{"formula": "hexagonal LaPdPtGa", "sg": "P-6m2", "xc": "DFT (r2SCAN)", "imaginary dielectric function ε_2 (interband only) at 3 eV": 11, "imaginary dielectric function ε_2 (interband only) at 5 eV": 7.8}
{"formula": "C8H6Br2CdN4", "sg": "Cmcm", "xc": "r2SCAN+rVV10", "ρ [g/cm^3]": 2.64}
{"formula": "orthorhombic Hf₃Ga₃Al", "sg": "Cmcm", "xc": "DFT (r2SCAN)", "DOS(E_F) [per eV per atom]": 0.45}
{"formula": "Ba2Rh2Ga3", "sg": "C2/m", "xc": "DFT (r2SCAN)", "ε_1 at 633 nm": -0.26, "Im(ε) at 633 nm": 14}
{"formula": "rhombohedral Sr₃GaRhO₆", "sg": "R-3c", "xc": "DFT (r2SCAN)", "compression modulus [GPa]": 126}
{"formula": "rhombohedral Li₄UTi₃S₈", "sg": "R-3m", "xc": "DFT (r2SCAN)", "formation energy per atom [eV per atom]": -1.65}
{"formula": "hexagonal ZrTiSbP", "sg": "P-6m2", "xc": "DFT (r2SCAN)", "EFG V_zz (Zr) [×10²¹ V/m²]": -1.17, "electric field gradient asymmetry η at the zirconium nucleus": 0.00, "magnitude of e²qQ/h at the Zr site [MHz]": 4.96, "highest nuclear quadrupole resonance frequency of zirconium [MHz]": 1.49, "EFG V_zz (Ti) [×10²¹ V/m²]": -1.22, "electric field gradient asymmetry η at the titanium nucleus": 0.00}
{"formula": "orthorhombic Sr₂SnS₄", "sg": "Pnma", "xc": "hybrid DFT (HSE06)", "calculated band gap [eV]": 3.55}
{"formula": "tetragonal MgIrIn", "sg": "P4₂/mmc", "xc": "DFT (r2SCAN)", "lightness in the CIE L*a*b* color space": 70, "a* (CIELAB colour)": 5, "CIE b*": 13, "CIELAB chroma C*": 14}
{"formula": "monoclinic V₇Te₁₂", "sg": "C2/m", "xc": "r2SCAN+rVV10", "mean atoms-in-molecules (AIM) basin volume for V [Å^3]": 11.9, "mean atoms-in-molecules (AIM) basin volume for Te [Å^3]": 32.8}
{"formula": "Pb2Cu3B4O11", "sg": "P2/c", "xc": "r2SCAN+U", "calculated direct gap E_g^dir [eV]": 2.23, "calculated band gap including spin-orbit coupling [eV]": 2.13}
{"formula": "monoclinic Y₃FeZn", "sg": "C2/m", "xc": "DFT (r2SCAN)", "closest Fe–Fe contact distance [angstrom]": 2.38, "closest Zn–Zn contact distance [angstrom]": 2.82, "shortest Y–Fe distance [angstrom]": 2.86, "shortest Y–Zn distance [angstrom]": 3.00}
{"formula": "triclinic SrLa₂Co₃O₉", "sg": "P-1", "xc": "hybrid DFT (HSE06)", "calculated band gap [eV]": 1.49}
{"formula": "tetragonal FrKTl₂Cl₈", "sg": "I-4", "xc": "r2SCAN+rVV10", "electron effective mass in the ab plane [mₑ]": 0.79, "m_e*[001] [mₑ]": 0.92}
{"formula": "monoclinic ZrTaSe₄", "sg": "C2/m", "xc": "r2SCAN+rVV10", "imaginary dielectric function ε_2 (interband only) at 0.5 eV": 2.4, "imaginary dielectric function ε_2 (interband only) at 0.75 eV": 2.7, "imaginary dielectric function ε_2 (interband only) at 1 eV": 4.2, "imaginary dielectric function ε_2 (interband only) at 1.25 eV": 8.1, "imaginary dielectric function ε_2 (interband only) at 1.5 eV": 11, "imaginary dielectric function ε_2 (interband only) at 2 eV": 10}
{"formula": "Ba2Mn(OH)6", "sg": "P21/c", "xc": "r2SCAN+U", "electron effective mass along the b axis [mₑ]": 0.43, "effective mass of electrons along the crystallographic a axis [mₑ]": 0.43, "effective electron mass along c* [mₑ]": 0.46}
{"formula": "orthorhombic TaNb₂Pt₃", "sg": "Pmma", "xc": "DFT (r2SCAN)", "imaginary dielectric function ε_2 (interband only) at 0.5 eV": 59, "imaginary dielectric function ε_2 (interband only) at 0.75 eV": 55, "imaginary dielectric function ε_2 (interband only) at 1 eV": 55, "imaginary dielectric function ε_2 (interband only) at 1.25 eV": 45, "imaginary dielectric function ε_2 (interband only) at 1.5 eV": 39, "imaginary dielectric function ε_2 (interband only) at 2 eV": 32}
{"formula": "orthorhombic ZrNbAl₂", "sg": "Pnma", "xc": "DFT (r2SCAN)", "magnitude of e²qQ/h at the Nb site [MHz]": 17.5, "highest nuclear quadrupole resonance frequency of niobium [MHz]": 2.90}
{"formula": "monoclinic AgHfO(AsO₄)", "sg": "C2/c", "xc": "DFT (r2SCAN)", "ρ [g/cm^3]": 6.63}
{"formula": "orthorhombic Ba₂MnO₄", "sg": "Pnma", "xc": "r2SCAN+U shifted to the HSE06 gap", "calculated blueshift of the absorption onset from the bandgap [eV]": 0.04, "photon energy hν at the 10 per micron onset of direct absorption [eV]": 4.08, "linear absorption coefficient (direct transitions, 589 nm) [per μm]": 0.00, "ideal solar conversion efficiency of a 0.5 micron thick PV cell without phonon-assisted absorption [%]": 7.9}
{"formula": "ZrSeI", "sg": "Pmmn", "xc": "r2SCAN+rVV10", "Zr-4d N(E_F) per eV per Zr atom": 0.90, "Se-4p N(E_F) per eV per Se atom": 0.12, "I-5p N(E_F) per eV per I atom": 0.085}
{"formula": "monoclinic KMo₂O₂Cl₇", "sg": "C2/c", "xc": "r2SCAN+U+rVV10", "effective mass of electrons [mₑ]": 14.00}
{"formula": "tetragonal RbNa₂AsO₄", "sg": "I-42m", "xc": "r2SCAN shifted to the HSE06 gap", "photon energy hν at the 1 per micron onset of direct absorption [eV]": 5.99, "calculated blueshift of the absorption onset from the bandgap [eV]": 0.53, "photon energy hν at the 10 per micron onset of direct absorption [eV]": 6.47, "linear absorption coefficient (direct transitions, 589 nm) [per μm]": 0.00, "ideal solar conversion efficiency of a 0.5 micron thick PV cell without phonon-assisted absorption [%]": 0.0}
{"formula": "triclinic C₁₂H₈F₂N₂O₂", "sg": "P-1", "xc": "r2SCAN+rVV10 shifted to the HSE06 gap", "refractive index at 589 nm for light polarized at 41° to a": 1.49, "index of refraction at 36° to the b-axis for a wavelength of 589 nm": 2.02, "n(589 nm) at 44° from c": 2.19}